Formula	Space group	System	Method	Remark	Result
HfNi2Si2	I4/mmm	tin atom occupying a silicon lattice site, substituted fraction x = 1/10	HISS	-	electronic density of states near the Fermi level (within about 0.4 eV) 0.327 states/eV per atom
TaNbVN3	P3m1	-	revTPSS	-	electronic density of states near the Fermi level (within about 0.4 eV) 0.165 states/eV per atom
Pt2B	P63/mmc	-	DFT-LDA	-	electronic density of states near the Fermi level (within about 0.4 eV) 0.499 states/eV per atom
Sc3Si2	P4/mbm	-	DFT-LDA	-	electronic density of states near the Fermi level (within about 0.4 eV) 0.949 states/eV per atom
Ta3Ru	Pm-3n	-	BLYP	-	electronic density of states near the Fermi level (within about 0.4 eV) 0.658 states/eV per atom
ordered AgSn0.5Ge0.5Te2	Fmm2	neutral tellurium vacancy (site 1 of 2), 32-site supercell	HISS	-	electronic density of states near the Fermi level (within about 0.4 eV) 0.024 states/eV per atom
CrTiHfN3	P3m1	neutral titanium vacancy, 24-site supercell	LAK	not the ground state	electronic density of states near the Fermi level (within about 0.4 eV) 0.203 states/eV per atom; spin polarization near E_F -5.51 %; total spin magnetic moment of the cell 10.98 μ_B; maximum local spin moment 2.768 μ_B
TiSe2	C2/m	indium atom occupying a titanium lattice site, substituted fraction x = 1/12	r2SCAN+D3(BJ)	-	electronic density of states near the Fermi level (within about 0.4 eV) 0.200 states/eV per atom
SrCa3Pt	Pm-3m	-	r2SCAN+SOC	-	electronic density of states near the Fermi level (within about 0.4 eV) 0.670 states/eV per atom
TiTaRuCo	Pmmm	manganese atom occupying a tantalum lattice site, substituted fraction x = 1/8	HSE	-	electronic density of states near the Fermi level (within about 0.4 eV) 0.304 states/eV per atom; spin polarization near E_F 49.32 %; total spin magnetic moment of the cell 17.11 μ_B; maximum local spin moment 4.127 μ_B
Y6Bi2Sb3Te	P-1	W substituting for Sb (site 1 of 2), 1 in 9	GGA-PBEsol	-	electronic density of states near the Fermi level (within about 0.4 eV) 0.329 states/eV per atom
LaNiP	P63/mmc	selenium atom occupying a phosphorus lattice site, substituted fraction x = 1/12	r²SCAN	-	electronic density of states near the Fermi level (within about 0.4 eV) 0.526 states/eV per atom